We ran optB86b-vdW on ordered Cs0.5Rb0.5VN2 in F-43m (remark: doubtful: the cell and its end members may not have kept one structure) and found that its energy of mixing from RbVN2 and CsVN2 in the I-42d structure is 3.428 meV/atom.